Calculated properties

CuGa5O8 in F-43m, No. 216 / r2SCAN+U (remark: without scattering by electrons) / lattice thermal conductivity along a at 300 K by the Boltzmann equation in r2SCAN+U: 6.15 W/(m K) / lattice thermal conductivity along b at 300 K by the Boltzmann equation in r2SCAN+U: 6.15 W/(m K) / lattice thermal conductivity along c at 300 K by the Boltzmann equation in r2SCAN+U: 6.15 W/(m K) / lattice thermal conductivity in its best direction at 300 K by the Boltzmann equation in r2SCAN+U: 6.15 W/(m K) / mean lattice thermal conductivity with one isotope of each element at 300 K by the Boltzmann equation in r2SCAN+U: 6.18 W/(m K)
Zn3In2Te6 in R3, No. 146 / r2SCAN+U / lattice thermal conductivity along a at 300 K by the Boltzmann equation in r2SCAN+U: 3.02 W/(m K) / lattice thermal conductivity along b at 300 K by the Boltzmann equation in r2SCAN+U: 3.02 W/(m K) / lattice thermal conductivity along c at 300 K by the Boltzmann equation in r2SCAN+U: 3.05 W/(m K) / lattice thermal conductivity in its best direction at 300 K by the Boltzmann equation in r2SCAN+U: 3.05 W/(m K) / free path beyond which half of the heat is carried at 300 K by the Boltzmann equation in r2SCAN+U: 95.5 nm / mean lattice thermal conductivity with one isotope of each element at 300 K by the Boltzmann equation in r2SCAN+U: 3.06 W/(m K)
Ca3Mo2O7 in Cc, No. 9 / r2SCAN+U (remark: without scattering by spins) / lattice thermal conductivity along a at 300 K by the Boltzmann equation in r2SCAN+U: 4.29 W/(m K) / lattice thermal conductivity along b at 300 K by the Boltzmann equation in r2SCAN+U: 5.03 W/(m K) / lattice thermal conductivity along c at 300 K by the Boltzmann equation in r2SCAN+U: 5.58 W/(m K) / lattice thermal conductivity in its best direction at 300 K by the Boltzmann equation in r2SCAN+U: 5.58 W/(m K) / mean lattice thermal conductivity with one isotope of each element at 300 K by the Boltzmann equation in r2SCAN+U: 5.00 W/(m K)
Sr16Cu8O23 in P-1, No. 2 / r2SCAN+U (remark: without scattering by spins) / lattice thermal conductivity along a at 300 K by the Boltzmann equation in r2SCAN+U: 5.59 W/(m K) / lattice thermal conductivity along b at 300 K by the Boltzmann equation in r2SCAN+U: 5.08 W/(m K) / lattice thermal conductivity along c at 300 K by the Boltzmann equation in r2SCAN+U: 4.86 W/(m K) / lattice thermal conductivity in its best direction at 300 K by the Boltzmann equation in r2SCAN+U: 5.64 W/(m K) / mean lattice thermal conductivity with one isotope of each element at 300 K by the Boltzmann equation in r2SCAN+U: 5.23 W/(m K)
monoclinic Gd2MoO6 / r2SCAN+U (remark: without scattering by spins) / lattice thermal conductivity along a at 300 K by the Boltzmann equation in r2SCAN+U: 2.49 W/(m K) / lattice thermal conductivity along b at 300 K by the Boltzmann equation in r2SCAN+U: 2.33 W/(m K) / lattice thermal conductivity along c at 300 K by the Boltzmann equation in r2SCAN+U: 3.23 W/(m K) / lattice thermal conductivity in its best direction at 300 K by the Boltzmann equation in r2SCAN+U: 3.29 W/(m K) / mean lattice thermal conductivity with one isotope of each element at 300 K by the Boltzmann equation in r2SCAN+U: 2.71 W/(m K)
MgMo2O4 in Fd-3m, No. 227 / r2SCAN+U (remark: without scattering by spins) / lattice thermal conductivity along a at 300 K by the Boltzmann equation in r2SCAN+U: 30.16 W/(m K) / lattice thermal conductivity along b at 300 K by the Boltzmann equation in r2SCAN+U: 30.16 W/(m K) / lattice thermal conductivity along c at 300 K by the Boltzmann equation in r2SCAN+U: 30.16 W/(m K) / lattice thermal conductivity in its best direction at 300 K by the Boltzmann equation in r2SCAN+U: 30.16 W/(m K) / mean lattice thermal conductivity with one isotope of each element at 300 K by the Boltzmann equation in r2SCAN+U: 32.59 W/(m K)
Gd3FeO6 in Cmc21, No. 36 / r2SCAN+U (remark: without scattering by spins) / lattice thermal conductivity along a at 300 K by the Boltzmann equation in r2SCAN+U: 4.36 W/(m K) / lattice thermal conductivity along b at 300 K by the Boltzmann equation in r2SCAN+U: 3.74 W/(m K) / lattice thermal conductivity along c at 300 K by the Boltzmann equation in r2SCAN+U: 6.03 W/(m K) / lattice thermal conductivity in its best direction at 300 K by the Boltzmann equation in r2SCAN+U: 6.03 W/(m K) / mean lattice thermal conductivity with one isotope of each element at 300 K by the Boltzmann equation in r2SCAN+U: 4.73 W/(m K)
AlMoO3 in P21/c, No. 14 / r2SCAN+U (remark: without scattering by spins) / lattice thermal conductivity along a at 300 K by the Boltzmann equation in r2SCAN+U: 14.36 W/(m K) / lattice thermal conductivity along b at 300 K by the Boltzmann equation in r2SCAN+U: 11.05 W/(m K) / lattice thermal conductivity along c at 300 K by the Boltzmann equation in r2SCAN+U: 12.99 W/(m K) / lattice thermal conductivity in its best direction at 300 K by the Boltzmann equation in r2SCAN+U: 14.44 W/(m K) / mean lattice thermal conductivity with one isotope of each element at 300 K by the Boltzmann equation in r2SCAN+U: 13.13 W/(m K)
rutile CrO2 in P42/mnm, No. 136 / r2SCAN+U (remark: without scattering by electrons or spins) / lattice thermal conductivity along a at 300 K by the Boltzmann equation in r2SCAN+U: 30.85 W/(m K) / lattice thermal conductivity along b at 300 K by the Boltzmann equation in r2SCAN+U: 30.85 W/(m K) / lattice thermal conductivity along c at 300 K by the Boltzmann equation in r2SCAN+U: 53.13 W/(m K) / lattice thermal conductivity in its best direction at 300 K by the Boltzmann equation in r2SCAN+U: 53.13 W/(m K) / mean lattice thermal conductivity with one isotope of each element at 300 K by the Boltzmann equation in r2SCAN+U: 38.64 W/(m K)
MgTi2O5 in C2/c / r2SCAN+U / lattice thermal conductivity along a at 300 K by the Boltzmann equation in r2SCAN+U: 7.49 W/(m K) / lattice thermal conductivity along b at 300 K by the Boltzmann equation in r2SCAN+U: 7.42 W/(m K) / lattice thermal conductivity along c at 300 K by the Boltzmann equation in r2SCAN+U: 9.01 W/(m K) / lattice thermal conductivity in its best direction at 300 K by the Boltzmann equation in r2SCAN+U: 9.04 W/(m K) / free path beyond which half of the heat is carried at 300 K by the Boltzmann equation in r2SCAN+U: 32.9 nm / mean lattice thermal conductivity with one isotope of each element at 300 K by the Boltzmann equation in r2SCAN+U: 8.01 W/(m K)
Cu3MgV4O14 in P1, No. 1 / r2SCAN+U (remark: without scattering by spins) / lattice thermal conductivity along a at 300 K by the Boltzmann equation in r2SCAN+U: 1.43 W/(m K) / lattice thermal conductivity along b at 300 K by the Boltzmann equation in r2SCAN+U: 1.50 W/(m K) / lattice thermal conductivity along c at 300 K by the Boltzmann equation in r2SCAN+U: 1.81 W/(m K) / lattice thermal conductivity in its best direction at 300 K by the Boltzmann equation in r2SCAN+U: 1.86 W/(m K) / mean lattice thermal conductivity with one isotope of each element at 300 K by the Boltzmann equation in r2SCAN+U: 1.52 W/(m K)
rocksalt CaO in Fm-3m, No. 225 / r2SCAN+U+rVV10 / lattice thermal conductivity along a at 300 K by the Boltzmann equation in r2SCAN+U: 31.83 W/(m K) / lattice thermal conductivity along b at 300 K by the Boltzmann equation in r2SCAN+U: 31.83 W/(m K) / lattice thermal conductivity along c at 300 K by the Boltzmann equation in r2SCAN+U: 31.83 W/(m K) / share of the heat-carrying phonons' scattering that is by four-phonon collisions at 300 K by the Boltzmann equation in r2SCAN+U: 9.7 % / free path beyond which half of the heat is carried at 300 K by the Boltzmann equation in r2SCAN+U: 34.7 nm / mean lattice thermal conductivity with one isotope of each element at 300 K by the Boltzmann equation in r2SCAN+U: 33.38 W/(m K); vs experiment: thermal conductivity = 14 W/(m K) (ceramic, pore-free)
Sr2CuO3Cl in P4/nmm, No. 129 / r2SCAN+U+rVV10 (remark: without scattering by spins) / lattice thermal conductivity along a at 300 K by the Boltzmann equation in r2SCAN+U: 5.40 W/(m K) / lattice thermal conductivity along b at 300 K by the Boltzmann equation in r2SCAN+U: 5.40 W/(m K) / lattice thermal conductivity along c at 300 K by the Boltzmann equation in r2SCAN+U: 1.48 W/(m K) / mean lattice thermal conductivity with one isotope of each element at 300 K by the Boltzmann equation in r2SCAN+U: 4.13 W/(m K) / lattice thermal conductivity in r2SCAN+U with dispersion forces at 300 K in the best direction: 5.4 W/(m K)
CuMnCl3 in R-3, No. 148 / r2SCAN+U+rVV10 (remark: without scattering by spins) / lattice thermal conductivity along a at 300 K by the Boltzmann equation in r2SCAN+U: 2.28 W/(m K) / lattice thermal conductivity along b at 300 K by the Boltzmann equation in r2SCAN+U: 2.28 W/(m K) / lattice thermal conductivity along c at 300 K by the Boltzmann equation in r2SCAN+U: 0.82 W/(m K) / mean lattice thermal conductivity with one isotope of each element at 300 K by the Boltzmann equation in r2SCAN+U: 1.80 W/(m K) / lattice thermal conductivity in its best direction at 300 K by the Boltzmann equation in r2SCAN+U: 2.28 W/(m K)
ZnNi4O5 in C2/m, No. 12 / r2SCAN+U (remark: without scattering by spins) / lattice thermal conductivity along a at 300 K by the Boltzmann equation in r2SCAN+U: 18.64 W/(m K) / lattice thermal conductivity along b at 300 K by the Boltzmann equation in r2SCAN+U: 22.77 W/(m K) / lattice thermal conductivity along c at 300 K by the Boltzmann equation in r2SCAN+U: 18.81 W/(m K) / lattice thermal conductivity in its best direction at 300 K by the Boltzmann equation in r2SCAN+U: 22.77 W/(m K) / mean lattice thermal conductivity with one isotope of each element at 300 K by the Boltzmann equation in r2SCAN+U: 19.74 W/(m K)
LiNbO3-type NiTiO3 / r2SCAN+U (remark: without scattering by spins) / lattice thermal conductivity along a at 300 K by the Boltzmann equation in r2SCAN+U: 13.29 W/(m K) / lattice thermal conductivity along b at 300 K by the Boltzmann equation in r2SCAN+U: 13.29 W/(m K) / lattice thermal conductivity along c at 300 K by the Boltzmann equation in r2SCAN+U: 13.41 W/(m K) / lattice thermal conductivity in its best direction at 300 K by the Boltzmann equation in r2SCAN+U: 13.41 W/(m K) / mean lattice thermal conductivity with one isotope of each element at 300 K by the Boltzmann equation in r2SCAN+U: 13.50 W/(m K)